Calculated properties

compound; symmetry; case; method; remark; result
SrO(111) slab; Fm-3m; 17.9 Å slab, relaxed in the 1×1 cell, cut between atomic planes 1.49 Å apart, with Sr outermost on one side and O on the other; r2SCAN meta-GGA; may depend on the slab's thickness; "electron work function (on the side cut with Sr outermost) 3.64 eV; electron work function (on the side cut with O outermost) 6.30 eV"
Mn_4 cluster on the clean InP(110) surface; -; lowest form found, unreacted with the surface; HSE06+D3(BJ)//r2SCAN+rVV10; "the same calculation in r2SCAN+rVV10 missed its lab check; an atom lies within the surface; the intact adatom is only metastable; rests on an intact structure that is metastable against reacting with the surface; its magnetic state differs between methods"; average adatom–adatom binding energy per atom of the cluster, isolated-adatom reference (positive = attractive) 0.34 eV
HfO2; Pca21; C on O's site next to La on Hf's site, charge 0, spin 1/2, on the O site with 4 Hf at a mean 2.18 Å, about C1 symmetry; r2SCAN on HSE06 geometries; the electron may be partly the host's own; "total spin population on the C atoms 0.59 electrons; total spin population on the Hf atoms 0.10 electrons; total spin population on the La atoms 0.02 electrons; total spin population on the O atoms 0.29 electrons"
Ge DB (Ge_2Si back-bonded) near SiO2/relaxed Si0.25Ge0.75(001); -; 0.5 Å into the Si0.25Ge0.75 from interface 2, total charge 0, reaction: Ge• + HCl → Ge-Cl + H; RPBE; "one path at one site in one model; the released atom ends up bonded, not free; not checked against measurements"; ΔEFS vs. DB⁰ + HCl(g) 0.57 eV
Sr/Si co-substituted wurtzite GaN with cation-site fractions of 25% Sr and 25% Si; -; stress-free, one quasi-random Ga24Sr12Si12N48 cell, uniform polarization reversal through the layered hexagonal structure; HSE06 on r2SCAN+rVV10 geometries; not checked against measurements; polarization switching barrier 361.0 meV per formula unit
C2H6(ads) → C2H5(ads) + H(ads) on RuAl(110) with mixed Al/Ru termination; -; -; optB88-vdW//rev-vdW-DF2; not checked against measurements; reaction energy for separately adsorbed reactants and products 0.00 eV
wurtzite BeO; -; boron in an interstitial position, charge +3, no free-carrier scattering, 1e20 defects/cm³; PBEsol (partly with r2SCAN force constants) + T-matrix and Boltzmann transport; "the same calculation in r2SCAN missed its lab check on dopants that give free carriers; the defect's scattering is probably a little low"; "average inverse relaxation time for phonon-defect scattering at 3 THz 0.90 ns⁻¹; average inverse relaxation time for phonon-defect scattering at 4 THz 4.5 ns⁻¹; average inverse relaxation time for phonon-defect scattering at 6 THz 100 ns⁻¹; average inverse relaxation time for phonon-defect scattering at 8 THz 92 ns⁻¹; average inverse relaxation time for phonon-defect scattering at 12 THz 180 ns⁻¹; average inverse relaxation time for phonon-defect scattering at 16 THz 240 ns⁻¹"
SiH4 adsorbed on Si-terminated MnP-type RhSi(011) (axes b < a < c) precovered with 4.4 PF3 per nm²; -; 1.58 nm² cell; r2SCAN+rVV10//rev-vdW-DF2; "the same calculation in rev-vdW-DF2 missed its lab check on clean surfaces; an adsorbed state may be short-lived; it may split as it lands"; binding energy to the surface (negative if bound) -0.26 eV
4H-SiC; -; complex of magnesium at the silicon position and magnesium at the silicon position, 4H polytype, charge +1, spin 5/2, on the hexagonal site of Si and the quasi-cubic site of Si, about Cs symmetry, nucleus: Mg with 4 C at 2.08 to 2.13 Å, part of the defect, 2.08 Å from the atom with the most spin, mean of 2 alike; DD-PBE0 on HSE06 geometries; the isotropic part lacks core polarization; "²⁵Mg isotropic hyperfine coupling constant 4.03 MHz; axial component b of the ²⁵Mg hyperfine tensor (A∥ = A_iso + 2b) 0.42 MHz"
transgranular (lattice) diffusion of Mg in fcc Cu; -; -; RPBE; the same calculation in r2SCAN missed its lab check; Q = E_f + Em (E_f = 0 if no defect must form) 1.54 eV
gaseous Ru(cod)(CO); -; name: carbonyl(1,5-cyclooctadiene)ruthenium; G0W0@ωB97X-D3(BJ)//ωB97X-D3(BJ); not checked against measurements; "ionisation energy of occupied level 13, counted from the highest, degenerate levels grouped 14.6 eV; ionisation energy of occupied level 14, counted from the highest, degenerate levels grouped 14.6 eV; ionisation energy of occupied level 15, counted from the highest, degenerate levels grouped 14.8 eV; ionisation energy of occupied level 16, counted from the highest, degenerate levels grouped 15.4 eV; ionisation energy of occupied level 17, counted from the highest, degenerate levels grouped 16.4 eV; ionisation energy of occupied level 18, counted from the highest, degenerate levels grouped 17.1 eV"
wurtzite Zn0.67Mg0.33O doped with Li on 4.17% of cation sites and charge-compensated by vacancies on 2.08% of the O sites; -; stress-free, one quasi-random Zn30Mg16Li2O47 cell, uniform polarization reversal through the layered hexagonal structure; r2SCAN meta-GGA; not checked against measurements; "polarization switching barrier 45.7 meV per formula unit; reaction energy of polarization switching, E_final − E_initial, without dopant rearrangement 4.3 meV per formula unit; Ps = ΔP/2 along the c axis 78.1 μC/cm2"
α-Al2O3; R-3c; Cl on O's site next to F on O's site, charge -1, spin 1/2, about C1 symmetry, nucleus: F with 3 Al at 1.80 to 2.03 Å and 1 O at 2.06 Å, part of the defect, 1.8 Å from the atom with the most spin; HSE06 hybrid DFT; "this charge is never the stable one; in a test radical the isotropic part was over 25% off the all-electron value"; "¹⁹F hyperfine A-tensor eigenvalue with the smallest absolute value -40.8 MHz; principal value of A(¹⁹F) with the second-largest magnitude -55.9 MHz; principal value of A(¹⁹F) with the largest magnitude 121 MHz; core spin-polarization component of the ¹⁹F isotropic HFCC -36.9 MHz"
O vacancy near the interface between amorphous SiO2 and monolayer MoS2, SiO2 on top; -; 4.5 Å into the amorphous SiO2 from interface 1, total charge 0, reaction: Si-Si + H2O → Si-OH + H-Si; r2SCAN+rVV10; "one path at one site in one model; may include a change elsewhere in the stack; not checked against measurements"; apparent reaction barrier measured from the isolated neutral site and gaseous H2O 1.44 eV
clean InAs(001) with the β2(2×4) reconstruction; -; reaction Zn(C2H5)2(g) → ZnC2H5* + C2H5* (dissociative adsorption) at the two atoms of one dimer (bare As and bare As), the dimer is a top one, 2.96 nm² cell; transition-state theory on HSE06-D3(BJ)//r2SCAN+rVV10; "r2SCAN+rVV10 missed its lab check on barriers; a lower path may exist"; "log10 k (s⁻¹) for barrier crossing from the adsorbed state, 400 °C 1.4; log10 k (s⁻¹) for barrier crossing from the adsorbed state, 550 °C 3.5; log10 k (s⁻¹) for barrier crossing from the adsorbed state, 700 °C 4.9"
gaseous SnF(hmds)⁻; -; doublet, anion of: (bis(trimethylsilyl)amido)fluorotin; ωB97X-D3(BJ); -; "Hirshfeld partial charge on tin 0.01 e; Hirshfeld partial charge on fluorine -0.38 e; HPA charge on N(SiMe₃)₂ -0.63 e; Hirshfeld spin population ρ_spin(Sn) 0.79; Hirshfeld spin population ρ_spin(F) 0.04; Hirshfeld spin population on the bis(trimethylsilyl)amido ligand 0.17"
gas-phase ligand exchange between InH2Cl and SiH4 to form InH3 and SiH3Cl; -; -; r2SCAN-D4//ωB97X-D3(BJ); not checked against measurements; ΔrH(298 K) 40.9 kJ mol⁻¹
wurtzite GaN; P63mc; complex of manganese at the gallium position and fluorine at the nitrogen position, charge +2, spin 2, about Cs symmetry, nucleus: N with 1 Mn at 1.92 Å and 3 Ga at 1.97 to 1.98 Å, 1.92 Å from the atom with the most spin; HSE06 hybrid DFT; -; "nitrogen-14 hyperfine interaction tensor eigenvalue closest to zero -1.37 MHz; principal component of A(¹⁴N) with the second-largest magnitude -1.65 MHz; ¹⁴N hyperfine A-tensor eigenvalue with the largest absolute value -6.43 MHz; part of the ¹⁴N hyperfine constant a_iso due to core-electron spin polarization 1.23 MHz"
the gas-phase oxidative addition Pt(CH3)2(CO) + HI → PtH(CH3)2I(CO); -; -; r2SCAN-D4 on a saddle from the learned potential OrbMol-v2; "not checked against measurements; DFT didn't confirm this saddle"; electronic energy of the transition state for step 2 of 2 on the singlet pathway relative to the separated reactants -77.5 kJ mol⁻¹
Si3N4/Si(111); -; "Si atom (bonded to 4 N at 1.69 to 1.90 Å; 3.3 Å from the defect's centre; 1.4 Å into the amorphous Si3N4 from the interface) at an N vacancy (charge +1; 1.2 Å into the amorphous Si3N4 from the interface) in a stack"; r2SCAN ΔSCF on HSE06 geometries; "atoms' shifts narrowly missed their lab check; one small model of the interface; atoms move off their sites; the frozen core made Si's shifts 12% too large in test molecules"; Si 2p chemical shift relative to the same atom in the absence of the defect 0.80 eV
self-trapped holes (a peroxide at charge +2) in amorphous InGaZnO4 (cooled at 270 K/ps); -; mean over sites at the top of the valence band; HSE06 (relaxed in HSE06); "a learned potential made the glass; not checked against measurements, and a related check on crystals missed"; effective correlation energy U -0.32 eV
elementary step CH3CH2CH2* → CH3CH2CH* + H* on the Si-terminated ZrSi2(021) surface, axes c < a < b; -; -; RPBE//rev-vdW-DF2; -; activation barrier relative to the adsorbed reactant 1.15 eV
In-Zn-O in the amorphous phase (In:Zn at. ratio 1:1); -; "Zn atom (bonded to 4 O; 3.58 Å from the defect) at an O vacancy holding one H (charge +1; as H on metal; the missing O was bonded to 1 In and 2 Zn; nearest metals Zn at 1.7 Å, Zn at 1.9 Å, In at 2.2 Å, Zn at 3.3 Å and Zn at 3.5 Å)"; r2SCAN meta-GGA; "such values missed their lab check; a learned potential made the glass"; "electric quadrupole interaction constant C_Q(⁶⁷Zn) 23.1 MHz; asymmetry ηQ of the quadrupole coupling tensor 0.88"
the reaction CHCCHCHC* → CHCHC* + CHC* on Ir(100); -; -; optB88-vdW//rev-vdW-DF2; the same calculation in rev-vdW-DF2 missed its lab check; activation barrier relative to the adsorbed reactant 1.64 eV